Simulation summary

When the TaN (10-10) (P-6m2)/α-Zn2SiO4 (11-20) interface is calculated with r2SCAN+rVV10 (remark: this method failed a lab check: work of separation), the work of separation is 1.11 J m-2.
When the tetragonal Ag2BaGeS4 (110)/monoclinic Zn2V2O7 (021) interface is calculated with r2SCAN+rVV10, the work of separation is 0.82 J m-2, the d_min (film–substrate) is 2.26 Å and the interface dipole Δ is -0.93 eV.
We ran r2SCAN+rVV10 on Fm-3m Ag(100) on P-4m2 Si3Ge(210) [diamond structure (310)] (remark: this method failed a lab check: work of separation) and found that its work of separation is 1.86 J m-2.
We ran r2SCAN+rVV10 on TiO2 (101) (anatase structure) covered by Ag (111) (remark: this method failed a lab check: a work of adhesion's change between two substrates) and found that its work of separation is 0.66 J m-2, its work of adhesion (limited to the metal's work of cohesion) is 0.66 J m-2 and its equilibrium wetting angle θeq is 118 deg.
We ran r2SCAN+rVV10 on the cubic ScPd3 (100)/cubic BaNbO3 (100) interface and found that its work of separation is 2.46 J m-2, its d_min (film–substrate) is 2.26 Å and its Φ(film) − Φ(substrate) is 2.28 eV.
When the bcc Ra (100)/rhombohedral Ga2O3 (01-12) interface is calculated with r2SCAN+rVV10 (remark: this method failed a lab check: work of separation), the work of separation is 1.88 J m-2.
When R-3m Sb2Te3(0001) on Pnma GeS(100) is calculated with r2SCAN+rVV10, the work of separation is 0.33 J m-2, the d_min (film–substrate) is 3.63 Å and the interface dipole Δ is -0.03 eV.
We ran r2SCAN+rVV10 on the WC-type ZrTe (11-20)/hexagonal ZnS (0001)A [4H polytype] interface (remark: this method failed a lab check: work of separation) and found that its work of separation is 1.38 J m-2.
We ran r2SCAN+rVV10 on Au(001) on Sr-ended SrHfO3(101) (orthorhombic perovskite structure) (remark: this method failed a lab check: a work of adhesion's change between two substrates) and found that its work of separation is 0.92 J m-2, its work of adhesion (limited to the metal's work of cohesion) is 0.92 J m-2 and its equilibrium wetting angle θeq is 110 deg.
We ran r2SCAN+rVV10 on P21/m In6S7(101) on F-43m AlP(110) and found that its work of separation is 0.83 J m-2, its d_min (film–substrate) is 2.29 Å and its interface dipole Δ is -0.21 eV.
When the β-MoTe2 (001)/tetragonal GeO2 (100) interface is calculated with r2SCAN+rVV10 (remark: this method failed a lab check: work of separation), the work of separation is 0.27 J m-2.
When Pnma Cr3C2(001) on F-43m ScPdSb(100) is calculated with r2SCAN+rVV10 (remark: this method failed a lab check: work of separation), the work of separation is 2.66 J m-2.
We ran r2SCAN+rVV10 on Im-3m Nb(100) on Fm-3m PbS(100) (remark: this method failed a lab check: work of separation) and found that its work of separation is 2.56 J m-2.
When Na2O (110) (antifluorite structure) covered by NiAl (110) is calculated with r2SCAN+rVV10 (remark: this method failed its lab check), the work of separation is 1.37 J m-2, the work of adhesion (limited to the metal's work of cohesion) is 1.37 J m-2 and the equilibrium wetting angle θeq is 108 deg.
We ran r2SCAN+rVV10 on Fm-3m CoSi2(111) on R-3c Ga2O3(0001) (remark: this method failed a lab check: work of separation) and found that its work of separation is 1.32 J m-2.
We ran r2SCAN+rVV10 on the tetragonal ZrS (001)/C-type Dy2O3 (110) interface (remark: this method failed a lab check: work of separation) and found that its work of separation is 0.81 J m-2.